Crystal, Space group, System, Method, Result, expt.
Y8CN3, No. 166, -, rev-vdW-DF2, total magnetic moment per atom 0.00 μ_B/atom, -
Ti2CoO5, No. 63, -, "r2SCAN+U with the gap of HSE06, with independent particles", imaginary refractive index k of the film at 365 nm 0.01; optical constant n of the film at a wavelength of 365 nm 2.55, -
LuPdGa2, Cmcm, -, "the Boltzmann equation for a metal (on r2SCAN's electron-phonon coupling, with PBEsol's spin-orbit correction)", "electronic mean free path ℓ at T = 300 K 8.02 nm; intrinsic (phonon-limited) resistivity ρ_e-ph at T = 300 K (r²SCAN plus SOC correction, if any) 20.92 μΩ cm; electrical resistivity of a square nanowire 8 nm wide at 300 K (r2SCAN, with any SOC correction) 34.2 μΩ cm; Drude momentum relaxation time of electrons at 300 K in r2SCAN, with any spin-orbit coupling correction included 10.7 fs; maximum-to-minimum directional resistivity ratio from r2SCAN with any spin-orbit coupling correction 1.19; phonon-limited resistivity at 300 K along the most conductive direction (r2SCAN, with any spin-orbit correction) 19.33 μΩ cm", -
pyrochlore Hf2Gd2O7, -, -, "r2SCAN, from the elastic constants", polycrystalline longitudinal sound velocity 5.97 km s⁻¹; polycrystalline shear wave velocity v_s 3.38 km s⁻¹; Debye characteristic temperature from elastic data 472 K, -
InSbS3, No. 11, -, HSE06 hybrid DFT, computed smallest direct gap 1.90 eV, -
Ga5CuTe8, No. 111, -, r2SCAN's bands fitted to HSE06's (with spin-orbit coupling), E_g of the adopted band structure in HSE06 with spin-orbit interaction 0.78 eV, -
orthorhombic Ba2SiO4, -, "gap: HSE06, wavelength: 589, thickness: 500", "r2SCAN with independent particles and HSE06's gap, at long wavelengths", index of refraction n(λ → ∞) at the independent-particle level 1.795; long-wavelength birefringence in the independent-particle approximation 0.023, "refractive index 1.81 (at 589 nm, least principal value)"
β-CrHgO4, -, "(0 2 1) face, non-spin-polarized", r2SCAN meta-GGA, surface energy σ 0.30 J/m^2, -